Computed values

crystal & symmetry & system & method & remark & result \\
\hline
ScAl₇N₈ & Cm & point defect Li_{Al}, chemically ordered alloy, 2a site, 4 N neighbors, mean bond length 1.91 Å & DD-RSH-CAM & this charge state isn't settled & closest lithium–nitrogen distance, charge state 0 1.97 Å; displacement of Li from the lattice site in charge state 0 0.24 Å; closest lithium–nitrogen distance, charge state -1 2.02 Å; displacement of Li from the lattice site in charge state -1 0.17 Å; closest lithium–nitrogen distance, charge state -2 2.01 Å; displacement of Li from the lattice site in charge state -2 0.02 Å \\
w-AlN & - & point defect Li_{Al} & DD-RSH-CAM & - & closest lithium–nitrogen distance, charge state +1 1.86 Å; displacement of Li from the lattice site in charge state +1 0.16 Å \\